Cd$_2$SnGeAs$_4$ (I-4) by DFT-HSE06 → calculated lowest direct bandgap 0.372 eV